Calculated properties

We ran r2SCAN on Hf3ZrO8 (P2, no. 3) and found that its formation energy is -3.76 eV/atom.
We ran r2SCAN on HgCd2O3 (C2/m) and found that its formation energy is -0.98 eV/atom.
When Ca6TiO8 (Fm-3m, no. 225) is calculated with r2SCAN, the formation energy is -3.28 eV/atom.
When TaAl2 (I41/amd, no. 141) is calculated with r2SCAN, the formation energy is -0.27 eV/atom.
When Hf5Sb4 (I4/m, no. 87) is calculated with r2SCAN, the formation energy is -0.49 eV/atom.
When In5P3S3 (Pmm2, no. 25) is calculated with r2SCAN+rVV10, the formation energy is -0.50 eV/atom.
When brannerite-type CdV2O6 is calculated with r2SCAN, the formation energy is -2.30 eV/atom.
We ran r2SCAN on ZrSi2O6 (C2/c, no. 15) and found that its formation energy is -3.23 eV/atom.